{"compound": "CuHgSCl", "space_group": "Pmma", "method": "r2SCAN+D4", "smallest energy separation to the next band among states near the valence band maximum [eV]": 0.00, "effective hole mass m_h* along the direction of smallest mass [mₑ]": 0.42, "m_h* along the heaviest direction [mₑ]": 16.69, "energy separation to the next band at the valence band maximum [eV]": 0.05, "valence-band effective mass ratio of the heaviest to the lightest in-plane direction": 11.4, "lightest in-plane hole effective mass [mₑ]": 0.42}